Calculated properties

## aqueous cleavage of the Si-O bond of SiF2-O in the ring SiF2O(SiH2O)2 (a cluster model of strained SiO2) by F⁻, 3 added explicit waters, c(etchant) = 1 mol/L, along the associative path
ωB97M-V/SMD//B3LYP-D4 results
remark: this method missed its lab check
Gibbs energy barrier at 25 °C (largest rise from the reactants or any minimum reached first): 38.9 kJ/mol
log10 of the Eyring rate per bond in s⁻¹ (25 °C, 1 mol/L of etchant): 6.0
log10 of the second-order Eyring rate constant per bond in L mol⁻¹ s⁻¹ (25 °C, dilute limit): 7.7